First-principles data

When intermetallic Sc$_2$PdGa$_2$ in P4/mbm, tetragonal is calculated with DFT (r2SCAN), the elastic constant C$_{33}$ is 147.9 GPa, the elastic constant C$_{44}$ is 73.90 GPa and the Poisson's ratio ν$_H$ in the Hill approximation is 0.288.

We ran rev-vdW-DF2 on HfSnS$_2$Se$_2$ in P2/m, monoclinic and found that its electronic density of states near the Fermi level (within about 0.2 eV) is 0.207 states/eV per atom, its polycrystalline shear modulus in the Voigt-Reuss-Hill approximation is 18.05 GPa, its VRH-averaged elastic modulus E is 45.98 GPa and its Poisson's ratio ν$_H$ in the Hill approximation is 0.274.

When Al$_3$B$_5$N$_8$ in P$\bar{6}$m2, hexagonal (at a pressure of 4 GPa) is calculated with r2SCAN+D3(BJ), the a is 2.746 Å, the lattice constant c is 25.12 Å, the density is 2.500 g/cm^3, the mean nearest-neighbour distance is 1.597 Å, the d$_{min}$(B–first shell) is 1.586 Å and the longest center-to-vertex distance in the B coordination polyhedron is 1.586 Å.

When C$_{12}$O$_{12}$Ru$_4$S$_4$ in I$\bar{4}$3m, cubic (at a pressure of 1.5 GPa) is calculated with optB88-vdW, the cell volume per atom is 14.8 Å³ per atom.

When UH2O4 in Cmce (+3% biaxial strain in the (100) plane) is calculated with PBEsol+U+SOC, the calculated minimum vertical band gap is 2.706 eV.

When potassium lanthanum oxide (KLaO$_2$) in P6$_3$/mmc, hexagonal (at a pressure of 10 GPa) is calculated with hybrid DFT (HSE06), the calculated minimum vertical band gap is 5.185 eV, the polycrystalline shear modulus in the Voigt-Reuss-Hill approximation is 46.83 GPa, the VRH-averaged elastic modulus E is 123.4 GPa, the elastic constant C$_{11}$ is 216.4 GPa, the elastic constant C$_{12}$ is 98.30 GPa and the elastic constant C$_{13}$ is 68.88 GPa.

We ran PET-OMat-S (machine-learned potential) on intermetallic HfSc$_2$Cu in P4/mmm, tetragonal and found that its ΔE$_f$ is -0.11 eV per atom.

When PdIn5 in P4/mmm (-1.5% uniaxial strain along [110]) is calculated with DFT (PBEsol), the cell volume per atom is 24.6 Å³ per atom.